Within HSE06 hybrid DFT, iron replacing silicon (Fe_Si) in 3C-carborundum (F-43m) (3C polytype, charge +2, spin 1, about Td symmetry, nucleus: Si with 4 C at 1.88 to 1.89 Å, 4.37 Å from the atom with the most spin, mean of 6 alike) (remark: may be spin-contaminated; the isotropic part lacks core polarization) is found to have a ²⁹Si A-tensor principal component of least magnitude of -0.51 MHz, an intermediate-magnitude principal value of the ²⁹Si hyperfine tensor of -0.53 MHz and a largest-magnitude principal value of the ²⁹Si hyperfine tensor of -1.27 MHz.
Within HSE06 hybrid DFT, cobalt replacing silicon (Co_Si) in zincblende Si0.5Ge0.5 (F-43m) (an ordered alloy, charge 0, spin 1/2, about C3v symmetry, nucleus: Si with 4 Ge at 2.39 to 2.40 Å, 7.84 Å from the atom with the most spin, mean of 3 alike) (remark: may be spin-contaminated; the isotropic part lacks core polarization) is found to have a ²⁹Si A-tensor principal component of least magnitude of -3.46 MHz, an intermediate-magnitude principal value of the ²⁹Si hyperfine tensor of -3.57 MHz and a largest-magnitude principal value of the ²⁹Si hyperfine tensor of -4.37 MHz.
A substitutional gold dopant next to a substitutional bismuth dopant (Au_Si–Bi_Si) in elemental silicon (charge -1, spin 1/2, about C1 symmetry, nucleus: Si with 3 Si at 2.32 to 2.36 Å and 1 Au at 2.37 Å, 3.91 Å from the atom with the most spin) was studied in HSE06 hybrid DFT (remark: the isotropic part lacks core polarization), where its ²⁹Si A-tensor principal component of least magnitude equals -62.3 MHz, its intermediate-magnitude principal value of the ²⁹Si hyperfine tensor equals -64.0 MHz and its largest-magnitude principal value of the ²⁹Si hyperfine tensor equals -126 MHz.
Within HSE06 hybrid DFT, Hf on Si's site next to Sn on Si's site in alpha-quartz SiO2 (P3221) (charge +1, spin 1/2, about C1 symmetry, nucleus: Si with 4 O at 1.59 to 1.63 Å, 3.71 Å from the atom with the most spin, mean of 2 alike) (remark: the isotropic part lacks core polarization) is found to have a ²⁹Si A-tensor principal component of least magnitude of 0.80 MHz, an intermediate-magnitude principal value of the ²⁹Si hyperfine tensor of 1.84 MHz and a largest-magnitude principal value of the ²⁹Si hyperfine tensor of 2.04 MHz.
Within HSE06 hybrid DFT, magnesium replacing silicon next to a silicon antisite on the nitrogen site (Mg_Si–Si_N) in beta-trisilicon tetranitride (P63/m) (charge -2, spin 1/2, on the N site with 3 Si at a mean 1.74 Å, about Cs symmetry, nucleus: Si with 3 N at 1.76 to 1.78 Å and 1 Si at 2.21 Å, 2.21 Å from the atom with the most spin, mean of 2 alike) (remark: the isotropic part lacks core polarization) is found to have a ²⁹Si A-tensor principal component of least magnitude of 17.0 MHz, an intermediate-magnitude principal value of the ²⁹Si hyperfine tensor of 23.5 MHz and a largest-magnitude principal value of the ²⁹Si hyperfine tensor of 25.8 MHz.